{"compound": "As3TeSe2", "space_group": "P-3m1", "method": "rev-vdW-DF2", "V/N [Å³/atom]": 24.2}
{"compound": "LiTiSi2O6 pyroxene", "method": "r2SCAN", "V/N [Å³/atom]": 10.6}
{"compound": "LiLa(CN2)2", "space_group": "P2_1/m, monoclinic", "method": "r2SCAN+rVV10", "V/N [Å³/atom]": 12.6}
{"compound": "SiPN3", "space_group": "P21", "method": "r2SCAN+rVV10", "V/N [Å³/atom]": 11.1}